Calculated properties

Task: estimate the DFT (PBEsol) result for a neutral V_Si center (5-fold site) in ThRuSi3 (I4mm) (pure-element reservoirs, 25-atom supercell).
Answer: formation enthalpy 2.11 eV

Q: What does r2SCAN+SOC give for a neutral La-on-Ag antisite in La5AgSn2 (I4/mmm) (32-atom cell, from the pure elements) (remark: doubtful: it includes the strain energy of another functional's geometry)?
A: The formation enthalpy is -0.67 eV.

Task: estimate the r2SCAN+D3(BJ)-ATM result for a neutral B_i center in Ca2Rh3As (R-3m) (pure-element reservoirs, 24-atom supercell).
Answer: formation enthalpy 1.50 eV

Q: What does r2SCAN+D4 give for a neutral V_Si center in Han purple (BaCuSi2O6) (I4/mmm) (pure-element reservoirs, 40-atom supercell)?
A: The formation enthalpy is 12.84 eV.

Q: What does DFT (PBEsol) give for a neutral Cr_Rh center in Cr2RhN (P-6m2) (pure-element reservoirs, 36-atom supercell)?
A: The formation enthalpy is 0.34 eV.

Q: What does DFT (LDA) give for a neutral V_Se center in HfTiS2Se2 (P2/m) (pure-element reservoirs, 24-atom supercell) (remark: doubtful: it includes the strain energy of another functional's geometry)?
A: The formation enthalpy is 2.57 eV.

Task: estimate the hybrid DFT (HSE06) result for a neutral O vacancy (site 5 of 5) in a sheet of B2S2O9 (52-atom cell, from the pure elements) (remark: doubtful: it includes the strain energy of another functional's geometry).
Answer: formation enthalpy 1.84 eV

Task: estimate the DFT (PBEsol) result for a neutral Se vacancy in Pb4SSeTe2 (R-3m) (32-atom cell, from the pure elements).
Answer: formation enthalpy 2.25 eV

Q: What does r2SCAN+rVV10 give for a neutral V_Cl center in tetragonal YOCl (pure-element reservoirs, 24-atom supercell) (remark: doubtful: it includes the strain energy of another functional's geometry)?
A: The formation enthalpy is 4.72 eV.

Q: What does PBEsol+D3 give for a neutral V_P center (site 2 of 4) in ordered InP0.5As0.5 (Cm) (pure-element reservoirs, 32-atom supercell) (remark: doubtful: it includes the strain energy of another functional's geometry)?
A: The formation enthalpy is 2.33 eV.

Task: estimate the vdW-DF-C09 result for a neutral V_Sn center (site 1 of 5) in Si7Ge2Sn5 (P1) (pure-element reservoirs, 42-atom supercell) (remark: doubtful: it includes the strain energy of another functional's geometry).
Answer: formation enthalpy 1.11 eV

Q: What does PET-OMat-S (machine-learned potential) give for a neutral Ga-on-Al antisite in Ca2GaAl (Cmcm) (32-atom cell, from the pure elements)?
A: The formation enthalpy is -0.18 eV.

Task: estimate the DFT (r2SCAN) result for a neutral v_O center (site 1 of 6) in Ta2NbVO10 (Amm2) (pure-element reservoirs, 28-atom supercell).
Answer: formation enthalpy 4.03 eV

Q: What does SCAN+rVV10 give for a neutral Se_S center (site 2 of 3) in ordered PbS0.75Se0.25 (P2/m) (pure-element reservoirs, 32-atom supercell) (remark: doubtful: it includes the strain energy of another functional's geometry)?
A: The formation enthalpy is 0.11 eV.

Q: What does DFT (PBEsol) give for a neutral V_Mg center in Mg2YAg (Cmcm) (pure-element reservoirs, 32-atom supercell)?
A: The formation enthalpy is 1.57 eV.

Task: estimate the vdW-DF-C09 result for a neutral La-on-Zr antisite in LaZr2Ir2 (I4/mmm) (25-atom cell, from the pure elements) (remark: doubtful: it includes the strain energy of another functional's geometry).
Answer: formation enthalpy 1.14 eV

Task: estimate the PET-MAD-S 1.6 (machine-learned potential) result for a neutral V_B center (site 1 of 2) in InAl2B2As5 (P1) (pure-element reservoirs, 30-atom supercell).
Answer: formation enthalpy 1.95 eV

Q: What does DFT (PBEsol) give for a neutral V_Sr center in SrGa2Te4 (Cccm) (pure-element reservoirs, 28-atom supercell)?
A: The formation enthalpy is 5.28 eV.

Task: estimate the hybrid DFT (HSE06) result for a neutral V_O center (site 2 of 2) in 4H-BaCrO3 (pure-element reservoirs, 40-atom supercell) (remark: not the ground state; doubtful: it includes the strain energy of another functional's geometry).
Answer: formation enthalpy 1.33 eV

Q: What does DFT (LDA) give for a neutral V_Se center in Tl2HgSe2 (P2_1/c) (pure-element reservoirs, 30-atom supercell) (remark: doubtful: it includes the strain energy of another functional's geometry)?
A: The formation enthalpy is 1.26 eV.

Task: estimate the DFT (LDA) result for a neutral Ni vacancy (11-fold site) in Ni5GeSi (P4/mmm) (28-atom cell, from the pure elements) (remark: doubtful: it includes the strain energy of another functional's geometry).
Answer: formation enthalpy 1.53 eV

Task: estimate the DFT (PBEsol) result for a neutral V_Ni center (site 3 of 3) in MnFe5Pd3Ni3 (Cm) (pure-element reservoirs, 36-atom supercell).
Answer: formation enthalpy 2.18 eV

Q: What does DFT (r2SCAN) give for a neutral V_In center (site 1 of 7) in In7P4As3 (Cm) (pure-element reservoirs, 42-atom supercell) (remark: doubtful)?
A: The formation enthalpy is 4.45 eV.

Q: What does MACE-MPA-0 (machine-learned potential) give for a neutral V_As center in Cd3AsI3 (Pm) (pure-element reservoirs, 28-atom supercell)?
A: The formation enthalpy is 1.52 eV.

Q: What does DFT (PBEsol) give for a neutral I vacancy in a sheet of Mg2MnI6 (36-atom cell, from the pure elements)?
A: The formation enthalpy is 2.87 eV.

Task: estimate the DFT (PBEsol) result for a neutral V_Mg center (next to 5 Al, 5 Mg and 2 Sr) in SrMg7Al5 (Cm) (pure-element reservoirs, 26-atom supercell).
Answer: formation enthalpy 0.89 eV

Task: estimate the DFT (PBEsol) result for a neutral Ir vacancy (next to 12 Ir) in NbIr7 (Fm-3m) (32-atom cell, Ir-rich) (remark: doubtful).
Answer: formation enthalpy 2.21 eV

Q: What does PET-OMat-S (machine-learned potential) give for a neutral V_Sc center (site 1 of 2) in ordered Sc0.5Al0.5N (P2/m) (pure-element reservoirs, 24-atom supercell)?
A: The formation enthalpy is 8.33 eV.

Task: estimate the hybrid DFT (HSE06) result for a neutral Ag_Sc center (next to 7 Ag, 1 Ir and 6 Sc) in Sc6IrAg5 (Immm) (pure-element reservoirs, 24-atom supercell) (remark: doubtful: it includes the strain energy of another functional's geometry).
Answer: formation enthalpy 0.80 eV

Task: estimate the DFT (PBEsol) result for a neutral O_i center in CaPbSn2O6 (Amm2) (pure-element reservoirs, 30-atom supercell).
Answer: formation enthalpy 0.43 eV

Task: estimate the SevenNet-0 (machine-learned potential) result for a neutral V_Mo center in MoNi7 (Fm-3m) (Ni-rich environment, 32 atoms per supercell).
Answer: formation enthalpy 1.58 eV

Q: What does DFT (r2SCAN) give for a neutral Ga vacancy (8-fold site) in Mg4LaGa3 (P4/mmm) (32-atom cell, from the pure elements) (remark: doubtful)?
A: The formation enthalpy is 1.44 eV.